With r2SCAN+rVV10, we obtain for K2Ti2O5 (C2/m) a compression modulus of 71 GPa.
Calculations on AlKTe2 (I4/mcm) (start: r²SCAN) with G0W0@r2SCAN yield a smallest direct quasiparticle gap from G0W0 on top of r2SCAN of 3.17 eV and a r2SCAN-based G0W0 direct–fundamental gap difference of 0.13 eV.
Calculations on SrSiP2 (C2/c) with r²SCAN yield a high-frequency dielectric constant ε∞ (r2SCAN) of 7.93.
Calculations on IrTi3O (Cmcm) with r²SCAN yield an average volume per atom of 13 Å³/atom.